The reaction Mo(PhEt)2 → C16H19Mo* + H* (by C-H scission; Mo(PhEt)2 = bis(ethylbenzene)molybdenum) at a full inhibitor layer of pyridine (bound by pyridine → C5H4N* + ½ H2; 4.6 per nm²) on clean Mo(110) surface (1.54 nm² cell, gas at 10 Pa) was studied in transition-state theory on rev-vdW-DF2//r2SCAN+rVV10 (remark: not checked against measurements; a structure isn't fully relaxed; with estimated vibrations), where its log10 of the reaction probability per impingement at T = 250 °C equals -16.5.
Within transition-state theory on ωB97M-V//r2SCAN+rVV10, the reaction O-H* + Ru(EtCp)(NC4H4) → O-Ru(EtCp)* + pyrrole (Ru(EtCp)(NC4H4) = (ethylcyclopentadienyl)(pyrrolyl)ruthenium) at a full inhibitor layer of acetic acid (bound by AcOH + OH* → C2H3O2* + H2O; 0.7 per nm²) on methylated amorphous SiO2 (a model of SiOCH), with 2.8 Si-CH3 and 1.4 OH per nm² (1.45 nm² cell, gas at 10 Pa) (remark: not checked against measurements; no saddle was found; one patch of a glass that a learned potential made; the products lie above the transition state; the slab may have a lower form; with estimated vibrations) is found to have a log10 of the reaction probability per impingement at T = 250 °C of -14.8.
The reaction [C4H9S]* + Ru(EtCp)2 → EtCp* + [C4H9S]Ru(EtCp) (Ru(EtCp)2 = bis(ethylcyclopentadienyl)ruthenium) at a full inhibitor layer of butanethiol (bound by BuSH + OH* → C4H9S* + H2O; 3.0 per nm²) on hydroxylated m-ZrO2(-111), bridging OH coverage 4.5 nm⁻² (1.33 nm² cell, gas at 10 Pa) was studied in transition-state theory on ωB97M-V//r2SCAN+rVV10 (remark: not checked against measurements; no saddle was found; the products lie above the transition state; with estimated vibrations), where its log10 of the reaction probability per impingement at T = 250 °C equals -32.5.
the gas-phase reaction MoO2Br2 + B(OH)(OSiH3)2 → MoO(OB(OSiH3)2)(OH)Br2 (second reactant: a molecular model of boron's hydroxyl; surface modeled: silica) was studied in transition-state theory with Eckart tunneling on ωB97M-V//ωB97X-D3(BJ) (remark: not checked against measurements; part of the path wasn't followed, so the barrier may be higher), where its log10 of the per-collision reaction probability at 100 °C in the high-pressure limit equals -18.2, its log10 of the per-collision reaction probability at 200 °C in the high-pressure limit equals -15.8, its log10 of the per-collision reaction probability at 300 °C in the high-pressure limit equals -14.3 and its log10 of the per-collision reaction probability at 400 °C in the high-pressure limit equals -13.2.
Within transition-state theory with Eckart tunneling on ωB97M-V//ωB97X-D3(BJ), the gas-phase ligand exchange MoH2Cp2 + AlCl3 → MoHCp2Cl + AlHCl2 (remark: not checked against measurements; the pair may be trapped as a complex) is found to have a log10 of the per-collision reaction probability at 100 °C in the high-pressure limit of -11.2, a log10 of the per-collision reaction probability at 200 °C in the high-pressure limit of -9.0, a log10 of the per-collision reaction probability at 300 °C in the high-pressure limit of -8.2 and a log10 of the per-collision reaction probability at 400 °C in the high-pressure limit of -7.8.
Within transition-state theory with Eckart tunneling on ωB97M-V//ωB97X-D3(BJ), the gas-phase reaction HN(CH3)2 + Si(NH2)4 → NH3 + Si(NH2)3(N(CH3)2) (second reactant: a molecular model of an amino group; surface modeled: silicon nitride) (remark: not checked against measurements; part of the path wasn't followed, so the barrier may be higher) is found to have a log10 of the per-collision reaction probability at 100 °C in the high-pressure limit of -20.0, a log10 of the per-collision reaction probability at 200 °C in the high-pressure limit of -17.1, a log10 of the per-collision reaction probability at 300 °C in the high-pressure limit of -15.2 and a log10 of the per-collision reaction probability at 400 °C in the high-pressure limit of -13.8.
Within transition-state theory with Eckart tunneling on ωB97M-V//ωB97X-D3(BJ), the gas-phase abstraction Ni(EtCp)2 + H → Ni(cyclo[C(CHCH3)CHCHCHCH])(EtCp) + H2 (remark: not checked against measurements) is found to have a log10 of the per-collision reaction probability at 100 °C in the high-pressure limit of -11.2, a log10 of the per-collision reaction probability at 200 °C in the high-pressure limit of -9.5, a log10 of the per-collision reaction probability at 300 °C in the high-pressure limit of -8.4 and a log10 of the per-collision reaction probability at 400 °C in the high-pressure limit of -7.5.
Within transition-state theory with Eckart tunneling on ωB97M-V//ωB97X-D3(BJ), the gas-phase protolysis MoH2Cp2 + CH3OH → MoH2(CH3O)Cp + CpH (remark: this method missed its lab check on rates) is found to have a log10 of the per-collision reaction probability at 100 °C in the high-pressure limit of -29.3, a log10 of the per-collision reaction probability at 200 °C in the high-pressure limit of -24.3, a log10 of the per-collision reaction probability at 300 °C in the high-pressure limit of -21.0 and a log10 of the per-collision reaction probability at 400 °C in the high-pressure limit of -18.6.
Within transition-state theory with Eckart tunneling on ωB97M-V//ωB97X-D3(BJ), the gas-phase reaction HF + Si(OH)(OSiH3)3 → H2O + SiF(OSiH3)3 (second reactant: a molecular model of a lone silanol; surface modeled: silica) (remark: not checked against measurements) is found to have a log10 of the per-collision reaction probability at 100 °C in the high-pressure limit of -14.6, a log10 of the per-collision reaction probability at 200 °C in the high-pressure limit of -12.7, a log10 of the per-collision reaction probability at 300 °C in the high-pressure limit of -11.4 and a log10 of the per-collision reaction probability at 400 °C in the high-pressure limit of -10.4.
Within transition-state theory with Eckart tunneling on ωB97M-V//ωB97X-D3(BJ) (ωB97X-V for some structures), the gas-phase reaction Ru(C6H6) + Si(NH2)4 → RuH(NHSi(NH2)3)(C6H6) (second reactant: a molecular model of an amino group; surface modeled: silicon nitride) (remark: not checked against measurements; in ωB97M-V at 300 °C it's limited by collisions, so only an upper bound; another of the model's groups binds in the highest saddle, which may lie too low; needs a change of spin, so may be far slower; overstated, as the saddle lies below the reactants) is found to have a log₁₀ reaction probability per collision (100 °C, singlet surface, high-pressure limit) of 0.0, a log₁₀ reaction probability per collision (200 °C, singlet surface, high-pressure limit) of 0.0, a log₁₀ reaction probability per collision (300 °C, singlet surface, high-pressure limit) of -0.1 and a log₁₀ reaction probability per collision (400 °C, singlet surface, high-pressure limit) of -0.5.
Within transition-state theory on rev-vdW-DF2//r2SCAN+rVV10, the reaction PhSH → SPh* + H* (by S-H scission; PhSH = benzenethiol) on clean W(110) surface (1.13 nm² cell, gas at 10 Pa) (remark: this method missed its lab check on sticking probabilities; an upper limit; no saddle was found) is found to have a log10 of the reaction probability per impingement at T = 250 °C of 0.0.
Within transition-state theory on rev-vdW-DF2//r2SCAN+rVV10, the reaction OH* + nPrCOOH → C4H7O2* + H2O (nPrCOOH = butanoic acid) on OH-terminated amorphous HfO2 (6.7 OH nm⁻²) (1.19 nm² cell, gas at 10 Pa) (remark: this method missed its lab check on sticking probabilities; an upper limit; no saddle was found; one patch of a glass that a learned potential made; with estimated vibrations) is found to have a log10 of the reaction probability per impingement at T = 250 °C of 0.0.
Within transition-state theory with Eckart tunneling on ωB97M-V//ωB97X-D3(BJ), the gas-phase reaction Hf(CH3O)3Cp + HOSiH2OSiH2OH → Hf(OSiH2OSiH2OH)(CH3O)3 + CpH (second reactant: a molecular model of a pair of neighbouring silanols; surface modeled: silica) (remark: not checked against measurements; a proton relay through the neighboring OH wasn't searched, and can be far lower; another of the model's groups binds in the highest saddle, which may lie too low) is found to have a log10 of the per-collision reaction probability at 100 °C in the high-pressure limit of -7.0, a log10 of the per-collision reaction probability at 200 °C in the high-pressure limit of -7.2, a log10 of the per-collision reaction probability at 300 °C in the high-pressure limit of -7.2 and a log10 of the per-collision reaction probability at 400 °C in the high-pressure limit of -7.2.
The reaction [C5H7O2]* + Ru(cymene)(chd) → [C5H7O2]Ru(cymene)* + chd (Ru(cymene)(chd) = (1,3-cyclohexadiene)(p-cymene)ruthenium) at a full inhibitor layer of acetylacetone (enol) (bound by Hacac + NH2* → C5H7O2* + NH3; 3.4 per nm²) on amorphous Si3N4, surface groups: 4.3 NH2/nm² + 4.3 NH/nm² (1.16 nm² cell, gas at 10 Pa) was studied in transition-state theory on optB88-vdW//r2SCAN+rVV10 (remark: not checked against measurements; its edge-sharing tetrahedra may be unusually reactive; no saddle was found; one patch of a glass that a learned potential made; the products lie above the transition state; the slab has a lower form; with estimated vibrations), where its log10 of the reaction probability per impingement at T = 250 °C equals -21.9.
The reaction O-H* + Hf(MeCp)2Me(OMe) → O-Hf(MeCp)2Me* + MeOH (Hf(MeCp)2Me(OMe) = methoxo(methyl)bis(methylcyclopentadienyl)hafnium) on amorphous WO3 with an OH density of 4.1 nm⁻², as a model of native W oxide (1.46 nm² cell, gas at 10 Pa) was studied in transition-state theory on rev-vdW-DF2//r2SCAN+rVV10 (remark: this method missed its lab check on sticking probabilities; an upper limit; no saddle was found; one patch of a glass that a learned potential made), where its log10 of the reaction probability per impingement at T = 250 °C equals 0.0.
the vapor-phase ligand metathesis of SiCl(CH3)3 with Si2H6 giving SiHCl(CH3)2 and CH3SiH2SiH3 was studied in transition-state theory with Eckart tunneling on ωB97M-V//ωB97X-D3(BJ) (remark: not checked against measurements), where its log10 of the per-collision reaction probability at 100 °C in the high-pressure limit equals -44.7, its log10 of the per-collision reaction probability at 200 °C in the high-pressure limit equals -36.5, its log10 of the per-collision reaction probability at 300 °C in the high-pressure limit equals -31.1 and its log10 of the per-collision reaction probability at 400 °C in the high-pressure limit equals -27.3.
The reaction [C4H9S]* + MoF6 → F* + [C4H9S]MoF5* at a full inhibitor layer of butanethiol (bound by BuSH → C4H9S* + ½ H2; 5.6 per nm²) on clean TiN (100) facet (1.78 nm² cell, gas at 10 Pa) was studied in transition-state theory on r2SCAN+rVV10 (remark: not checked against measurements; from a constrained structure, not a true saddle; the reference layer relaxed to a lower form; the top may be a constrained point on the way into the layer; with estimated vibrations), where its log10 of the reaction probability per impingement at T = 400 °C equals -9.7.
the gas-phase ligand exchange NiCp2 + Al(CH3)3 → Ni(CH3)Cp + Al(CH3)2Cp was studied in transition-state theory with Eckart tunneling on ωB97M-V//ωB97X-D3(BJ) (remark: not checked against measurements; one step's saddle wasn't found in DFT), where its log10 of the per-collision reaction probability at 100 °C in the high-pressure limit equals -13.2, its log10 of the per-collision reaction probability at 200 °C in the high-pressure limit equals -10.1, its log10 of the per-collision reaction probability at 300 °C in the high-pressure limit equals -8.7 and its log10 of the per-collision reaction probability at 400 °C in the high-pressure limit equals -8.1.
Within transition-state theory with Eckart tunneling on ωB97M-V//ωB97X-D3(BJ), the gas-phase silylation Ti(CH3)Cl3 + SiH4 → Ti(SiH3)Cl3 + CH4 (remark: not checked against measurements) is found to have a log10 of the per-collision reaction probability at 100 °C in the high-pressure limit of -21.3, a log10 of the per-collision reaction probability at 200 °C in the high-pressure limit of -17.7, a log10 of the per-collision reaction probability at 300 °C in the high-pressure limit of -15.3 and a log10 of the per-collision reaction probability at 400 °C in the high-pressure limit of -13.5.
Within transition-state theory with Eckart tunneling on ωB97M-V//ωB97X-D3(BJ), the gas-phase abstraction Ru(CH3)Cp(CO)2 + H → Ru(CH2)Cp(CO)2 + H2 (remark: not checked against measurements) is found to have a log10 of the per-collision reaction probability at 100 °C in the high-pressure limit of -5.4, a log10 of the per-collision reaction probability at 200 °C in the high-pressure limit of -4.8, a log10 of the per-collision reaction probability at 300 °C in the high-pressure limit of -4.3 and a log10 of the per-collision reaction probability at 400 °C in the high-pressure limit of -4.0.
Within transition-state theory with Eckart tunneling on ωB97M-V//ωB97X-D3(BJ), the gas-phase abstraction Ni(acac)2 + Cl → Ni(CH3C(O)CHC(CH2)O)(acac) + HCl (acac: acetylacetonate) (remark: not checked against measurements; a ground state's spin is unsure) is found to have a log10 of the per-collision reaction probability at 100 °C in the high-pressure limit of -1.8, a log10 of the per-collision reaction probability at 200 °C in the high-pressure limit of -2.0, a log10 of the per-collision reaction probability at 300 °C in the high-pressure limit of -2.2 and a log10 of the per-collision reaction probability at 400 °C in the high-pressure limit of -2.2.
Within transition-state theory with Eckart tunneling on ωB97M-V//ωB97X-D3(BJ), the gas-phase abstraction AlH(CH3)2 + CH3 → Al(CH3)2 + CH4 is found to have a log10 of the per-collision reaction probability at 100 °C in the high-pressure limit of -5.5, a log10 of the per-collision reaction probability at 200 °C in the high-pressure limit of -5.3, a log10 of the per-collision reaction probability at 300 °C in the high-pressure limit of -5.1 and a log10 of the per-collision reaction probability at 400 °C in the high-pressure limit of -4.9.
Within transition-state theory with Eckart tunneling on ωB97M-V//ωB97X-D3(BJ), the gas-phase formation of Hf(SiH3)F3 and SiH3F from HfF4 and Si2H6 by silylation (remark: not checked against measurements) is found to have a log10 of the per-collision reaction probability at 100 °C in the high-pressure limit of -23.4, a log10 of the per-collision reaction probability at 200 °C in the high-pressure limit of -19.4, a log10 of the per-collision reaction probability at 300 °C in the high-pressure limit of -16.8 and a log10 of the per-collision reaction probability at 400 °C in the high-pressure limit of -14.9.
the gas-phase abstraction Rh(acac)(cod) + OH → Rh(CH3C(O)CHC(CH2)O)(cod) + H2O (acac: acetylacetonate, cod: 1,5-cyclooctadiene) was studied in transition-state theory with Eckart tunneling on ωB97M-V//ωB97X-D3(BJ) (remark: not checked against measurements; part of the path wasn't followed, so the barrier may be higher; overstated, as the saddle lies below the reactants), where its log10 of the per-collision reaction probability at 100 °C in the high-pressure limit equals -3.1, its log10 of the per-collision reaction probability at 200 °C in the high-pressure limit equals -3.5, its log10 of the per-collision reaction probability at 300 °C in the high-pressure limit equals -3.7 and its log10 of the per-collision reaction probability at 400 °C in the high-pressure limit equals -3.8.